Simulation summary

all-amorphous ZrO2-on-Al2O3 stack, O atom (bonded to 4 Zr at 2.06 to 2.38 Å; 3.3 Å from the defect's centre; 2.6 Å into the amorphous ZrO2 from the interface) at interstitial H (charge +1; 2.4 Å into the amorphous ZrO2 from the interface) in a stack | r²SCAN ΔSCF on HSE06 geometries (remark: atoms' shifts narrowly missed their lab check; one small model of the interface) | core-level O 1s binding-energy shift (relative to the mean line inside the amorphous ZrO2 without the defect) 0.89 eV
amorphous In-Ga oxide (In:Ga = 3:1), O atom (neighbours In at 2.09 Å (which has 5 O), In at 2.15 Å (6 O), In at 2.15 Å (6 O); 3.99 Å from the defect) at interstitial H (charge -1; as H on metal; nearest metals Ga at 1.6 Å, Ga at 2.9 Å, In at 2.9 Å, In at 3.0 Å and Ga at 3.2 Å) | LAK ΔSCF on r²SCAN geometries (remark: not checked against measurements; a learned potential made the glass; usually not the lowest form at this charge; without the cell's charged background, about 0.2 eV higher per unit of positive charge) | core-level O 1s binding-energy shift (relative to its element's mean in the defect-free film) -0.52 eV
Al2O3/4H-SiC(0001), O atom (bonded to 3 Al at 1.81 to 1.96 Å; 4.8 Å from the defect's centre; 4.0 Å into the amorphous Al2O3 from the interface at the C face (000-1) of 4H-SiC) at an O vacancy (charge 0; 1.8 Å into the amorphous Al2O3 from the interface at the C face (000-1) of 4H-SiC) in a stack | HSE06 ΔSCF (remark: atoms' shifts narrowly missed their lab check; one small model of the interface) | core-level O 1s binding-energy shift (relative to the mean line inside the amorphous Al2O3 without the defect) 0.01 eV
c-In2O3, carbon–titanium defect pair (C_O–Ti_In), charge +1, on the In site with 6 O at 2.13 to 2.23 Å, atom: O with 1 C at 1.53 Å, 1 Ti at 2.03 Å and 2 In at 2.40 to 2.42 Å, 1.5 Å from the defect | PBEsol ΔSCF on r²SCAN geometries (remark: such values missed their lab check) | core-level O 1s binding-energy shift (relative to the perfect crystal) 1.51 eV
TaN(001)/m-HfO2(001)/TaN(001) stack, O atom (bonded to 4 Hf at 2.12 to 2.21 Å; 2.6 Å from the defect's centre; 4.6 Å into the monoclinic HfO2(001) from the electrode's outer plane) at an O vacancy (2.0 Å into the monoclinic HfO2(001) from the electrode's outer plane) in a stack | LAK ΔSCF on r²SCAN geometries (remark: atoms' shifts narrowly missed their lab check; one small model of the interface; the stack has a lower, rebuilt form; atoms move off their sites) | core-level O 1s binding-energy shift (relative to the same atom without the defect) -0.05 eV
orthorhombic Hf0.5Zr0.5O2 between TiN(111) electrodes with 5.6 more O per nm², O atom (bonded to 2 Zr at 2.14 to 2.23 Å, 1 Hf at 2.15 Å and 1 Y at 2.27 Å; bonded to the added Y; 3.8 Å into the orthorhombic Hf0.5Zr0.5O2 from the electrode's outer plane that the polarization points towards) at Y on Hf's site (2.9 Å into the orthorhombic Hf0.5Zr0.5O2 from the electrode's outer plane that the polarization points towards) in a stack | r²SCAN ΔSCF (remark: atoms' shifts narrowly missed their lab check; one small model of the interface; the oxide has a head-to-head domain wall; the shift's zero is unsure by a few tenths of an eV) | core-level O 1s binding-energy shift (relative to the mean line 3 to 5.5 Å from the metal in the orthorhombic Hf0.5Zr0.5O2 without the defect) 0.02 eV
SiO2/4H-SiC(11-20), O atom (bonded to 3 Si at 1.71 to 1.87 Å; 2.3 Å from the defect's centre; 0.5 Å into the 4H-SiC from the interface) at a Si vacancy (charge +1; spin moment 1 μB; 2.2 Å into the 4H-SiC from the interface) in a stack | HSE06 ΔSCF (remark: atoms' shifts narrowly missed their lab check; one small model of the interface; the mean of any spin-split line; includes a wider rearrangement of the stack; atoms move off their sites; includes this model's interface dipole) | core-level O 1s binding-energy shift (relative to the mean line inside the amorphous SiO2 without the defect) 1.41 eV
amorphous In-Ga-Zn oxide (In:Ga:Zn = 3:1:1), O atom (of those within 4 Å) whose 1s level changes most at an O vacancy (charge +2) | HSE06 ΔSCF on r²SCAN geometries (remark: not checked against measurements; a learned potential made the glass; without the cell's charged background, about 0.2 eV higher per unit of positive charge; some sites aren't minima in HSE06; some sites include a lasting rearrangement of the glass) | core-level O 1s binding-energy shift (relative to its element's mean in the defect-free film, mean over the 4 sites where it's bonded to 4 In) 0.52 eV | core-level O 1s binding-energy shift (relative to its element's mean in the defect-free film, mean over the 5 sites where it's bonded to 1 In, 1 Ga and 1 Zn) 0.19 eV
amorphous GaZnO_x (Ga/Zn = 1/5), O atom (neighbours Ga at 1.95 Å (which has 3 O), Zn at 1.96 Å (4 O), Ga at 1.96 Å (5 O), Zn at 2.07 Å (4 O); 3.03 Å from the defect) at an O vacancy with one H 2.8 Å away (charge -1; as H on metal; the missing O was bonded to 1 Ga and 2 Zn; the metals nearest to the vacant site are Zn at 1.5 Å, Ga at 1.6 Å, Zn at 1.9 Å, Zn at 3.2 Å and Zn at 3.5 Å) | HSE06 ΔSCF on r²SCAN geometries (remark: not checked against measurements; a learned potential made the glass; metals trap two of the electrons, and in HSE06 such forms are almost never as stable as charge +1; without the cell's charged background, about 0.2 eV higher per unit of positive charge) | core-level O 1s binding-energy shift (relative to its element's mean in the defect-free film) 0.41 eV
clean a-InGaZnO4 slab, surface O atom (bonded to Ga and In, and to In of the adsorbate; 0.1 Å below the adsorbate-free surface's top heavy atom) beside adsorbed InCp (with a ligand detached from its metal), coverage 0.86 per nm² | PBEsol ΔSCF on r²SCAN+rVV10 geometries (remark: its lab check passed, but had no case like this; one small patch, and a learned potential made the glass; partly dissociated, with a bond stretched by over 18%) | core-level O 1s binding-energy shift (relative to the substrate's own line) 0.28 eV
all-amorphous HfO2-on-In2O3 stack, O atom (bonded to 1 H at 1.03 Å and 3 In at 2.15 to 2.22 Å; bonded to the added H; 5.0 Å into the amorphous In2O3 from the interface) at N on O's site with added H (charge +6; 4.6 Å into the amorphous In2O3 from the interface) in a stack | r²SCAN ΔSCF on HSE06 geometries (remark: atoms' shifts narrowly missed their lab check; one small model of the interface; includes a wider rearrangement of the stack; an unsure alignment; atoms move off their sites) | core-level O 1s binding-energy shift (relative to the same atom without the defect) 1.63 eV
amorphous Ga-Zn oxide (Ga:Zn = 5:1), O atom (neighbours Ga at 1.80 Å (which has 3 O), Ga at 1.93 Å (4 O), Ga at 1.99 Å (5 O); 2.01 Å from the defect) at an O vacancy holding one H (charge +1; as H on metal; the missing O was bonded to 3 Ga and 1 Zn; nearest metals Ga at 1.7 Å, Ga at 2.1 Å, Ga at 2.3 Å, Zn at 2.8 Å and Ga at 3.5 Å) | r²SCAN ΔSCF (remark: not checked against measurements; a learned potential made the glass; without the cell's charged background, about 0.2 eV higher per unit of positive charge) | core-level O 1s binding-energy shift (relative to its element's mean in the defect-free film) 0.68 eV